Simulation summary

## tetragonal NbZrCN(110) slab (P4/mmm), t_film = 4.5 Å
DFT (PBEsol) results
surface energy: 1.72 J/m2

## monoclinic GeSiN2O(100) slab (P2_1), t_film = 4.8 Å
PBE+D3(BJ) results
remark: doubtful: it includes the strain energy of another functional's geometry
surface energy: 1.78 J/m2